First-principles data

transition-state theory on r2SCAN+rVV10 predicts that tetrakis(dimethylamido)hafnium adsorbed on a full inhibitor layer of (dimethylamino)trimethylsilane (bound by SiMe3(NMe2) + H* → SiC3H9* + C2H7N; 3.1 per nm²), less one molecule per cell, on hydroxyl-covered (-111) face of monoclinic-phase HfO2 with 2.3 singly coordinated and 2.3 bridging OH species per nm² (lateral cell area: 1.31 nm²) (remark: not checked against measurements; the reference layer relaxed to a lower form; with estimated vibrations) has a log10 of the rate coefficient for molecular desorption in s⁻¹ at 150 °C of 11.7.
transition-state theory on r2SCAN+rVV10 predicts that triisobutylaluminium adsorbed on a full inhibitor layer of butanethiol (bound by BuSH → C4H9S* + ½ H2; 6.1 per nm²), less one molecule per cell, on clean W(110) surface (lateral cell area: 1.48 nm²) (remark: not checked against measurements; the reference layer relaxed to a lower form; with estimated vibrations) has a log10 of the rate coefficient for molecular desorption in s⁻¹ at 150 °C of 12.2.
transition-state theory on rev-vdW-DF2//r2SCAN+rVV10 gives H2 adsorbed on β-Si3N4(0001) with 6.0 OH and 6.0 NH per nm², carrying the product of O-H* + MoCp2H2 → O-MoH(C5H5)2* + H2 (lateral cell area: 1.50 nm²) (remark: not checked against measurements; the slab has a lower form) a log10 of the rate coefficient for molecular desorption in s⁻¹ at 150 °C of 12.7, a log10 of the rate coefficient for molecular desorption in s⁻¹ at 250 °C of 12.6, a log10 of the rate coefficient for molecular desorption in s⁻¹ at 350 °C of 12.6 and a log10 of the rate coefficient for molecular desorption in s⁻¹ at 450 °C of 12.6.
transition-state theory on rev-vdW-DF2//r2SCAN+rVV10 gives tricarbonyl(1,3-cyclohexadiene)ruthenium adsorbed on a full inhibitor layer of acetic acid (bound by AcOH → C2H3O2* + ½ H2; 6.7 per nm²), less one molecule per cell, on clean Cu(111) surface (lateral cell area: 1.48 nm²) (remark: not checked against measurements; with estimated vibrations) a log10 of the rate coefficient for molecular desorption in s⁻¹ at 150 °C of 12.9.
transition-state theory on optB88-vdW//r2SCAN+rVV10 predicts that Mo(CO)6 adsorbed on a full inhibitor layer of HCOOH (bound by HCOOH → CHO2* + ½ H2; 5.6 per nm²) on clean TiN(100) surface (lateral cell area: 1.78 nm²) (remark: not checked against measurements; its electronic state is in doubt; with estimated vibrations) has a log10 of the rate coefficient for molecular desorption in s⁻¹ at 150 °C of 12.7.
transition-state theory on rev-vdW-DF2//r2SCAN+rVV10 predicts that bis(ethylcyclopentadienyl)ruthenium adsorbed on a full inhibitor layer of 3-hexyne (bound by hexyne + H* → C6H11*; 2.7 per nm²) on amorphous MoO3 with 4.1 OH per nm² (a model of molybdenum's native oxide) (1.46 nm² cell) (remark: not checked against measurements; one patch of a glass that a learned potential made; with estimated vibrations) has a log10 of the rate coefficient for molecular desorption in s⁻¹ at 150 °C of 12.5.
transition-state theory on optB88-vdW//r2SCAN+rVV10 gives bis(ethylcyclopentadienyl)ruthenium adsorbed on a full inhibitor layer of CF3C2H4SH (bound by CF3C2H4SH → C3H4SF3* + ½ H2; 5.7 per nm²) on clean Ru(0001) surface (lateral cell area: 1.57 nm²) (remark: not checked against measurements; with estimated vibrations) a log10 of the rate coefficient for molecular desorption in s⁻¹ at 150 °C of 10.7, a log10 of the rate coefficient for molecular desorption in s⁻¹ at 250 °C of 12.2 and a log10 of the rate coefficient for molecular desorption in s⁻¹ at 350 °C of 13.1.
transition-state theory on optB88-vdW//r2SCAN+rVV10 gives HfCl4 adsorbed on a full inhibitor layer of (dimethylamino)trimethylsilane (bound by SiMe3(NMe2) + H* → SiC3H9* + C2H7N; 2.8 per nm²) on hydroxylated wurtzite ZnO(0001), with 5.6 bridging OH per nm² (1.44 nm² cell) (remark: not checked against measurements; it binds more strongly between the inhibitors; rates may be too high at low temperature; the polar slab has an unscreened field; with estimated vibrations) a log10 of the rate coefficient for molecular desorption in s⁻¹ at 150 °C of 12.5.